Simulation summary

According to HSE06, P-4m2 InGaP2(112) [zincblende (110)] on F-43m SiGe(110), fit 2 (remark: not checked against measurements) has a VBO (InGaP2 − SiGe) of -0.65 eV and a CBO (InGaP2 − SiGe) of 0.13 eV.